First-principles data

In9Rh4Y11 (space group Cmmm)
functional: r2SCAN
magnetic moment: 0.0 μB per atom